First-principles data

Formula  Space group  Functional  Average QTAIM atomic volume of Ba [Å3]  Average QTAIM atomic volume of Cu [Å3]  Average QTAIM atomic volume of Sb [Å3]  Average QTAIM atomic volume of O [Å3]
CuBa4Sb3O12  Im-3m  DFT (r2SCAN)  21.8  10.3  9.3  13.0